Computed values

We ran DFT-HSE06 on an O vacancy holding one H (charge 0; as H on metal; the missing O was bonded to 1 In, 2 Ga and 1 Zn; nearest metals Ga at 1.8 Å, In at 2.5 Å, Ga at 2.6 Å, Zn at 2.6 Å and Zn at 3.3 Å) in amorphous InGaZnO4 of low density (5.53 g/cm³) (remark: not checked against measurements; a learned potential made the glass; it may ionize in a larger cell) and found that its Eq − ½(E_(q−1) + E_(q+1)) (> 0: charge state q never stable) is 0.72 eV.